Simulation summary

Task: estimate the r2SCAN+rVV10 result for a (0001) slab of trigonal CaLa<sub>4</sub>Si<sub>3</sub>O<sub>13</sub> [P-3, No. 147].
Answer: ionisation energy I at the semilocal level 5.43 eV and electron affinity (semilocal DFT) 0.27 eV

Q: What does DFT (r2SCAN) give for orthorhombic Ca<sub>16</sub>Y<sub>24</sub>ZnGe<sub>23</sub> [Amm2, No. 38] (remark: the magnetic order is undecided)?
A: The net magnetic moment μ is 0.06 Bohr magnetons per atom.

Task: estimate the r2SCAN+rVV10 result for a (10-12) slab of hexagonal La<sub>5</sub>Bi<sub>3</sub> [P6<sub>3</sub>/mcm, No. 193].
Answer: surface energy γ 0.89 J/m2

Q: What does DFT (r2SCAN) give for orthorhombic Li<sub>2</sub>Al<sub>2</sub>W<sub>3</sub>TeO<sub>16</sub> [Cmm2, No. 35]?
A: The atomic volume is 10.3 A^3/atom.

Q: What does r2SCAN+rVV10 give for the (130) surface of Tl2CuVSe4 [C2]?
A: The surface energy γ is 0.27 J/m2.

Task: estimate the the study of a defect (r2SCAN+rVV10, along one configuration coordinate) result for S<sub>Cl</sub> in triclinic CuGaCOCl<sub>4</sub> [P-1, No. 2].
Answer: Huang-Rhys factor of the defect 10.9

Q: What does DFT (r2SCAN) give for tetragonal Sr<sub>11</sub>As<sub>6</sub>O<sub>2</sub> [P-4m2, No. 115]?
A: The density is 4.29 g/cm3, the energy above the convex hull of competing phases is 45 meV/atom and the atomization energy per atom is 3.92 eV per atom.

Task: estimate the r2SCAN+rVV10 result for monoclinic Cs<sub>4</sub>In<sub>3</sub>AlSi<sub>2</sub>P<sub>8</sub> [C2, No. 5].
Answer: shear elastic modulus 21 GPa and elastic modulus (E) 52 GPa